Computed values

According to r2SCAN meta-GGA, an O atom (of a hydroxyl; neighbours Ga at 1.97 Å (which has 4 O), In at 2.14 Å (5 O), Zn at 2.47 Å (4 O); H at 0.981 Å; 0.98 Å from the defect) at interstitial H (charge +1; as a hydroxyl; nearest metals Ga at 2.4 Å, In at 2.7 Å, Zn at 2.9 Å, In at 2.9 Å and Zn at 3.2 Å) in amorphous InGaZnO4 of low density (4.75 g/cm³) (remark: not checked against measurements; a learned potential made the glass; without the cell's charged background, about 0.2 eV higher per unit of positive charge; with the core hole its sign may differ) has an initial-state ΔBE(O 1s) vs. the O mean in the defect-free film of 1.40 eV and a defect-induced initial-state shift in the O 1s binding energy of the same atom of 1.93 eV.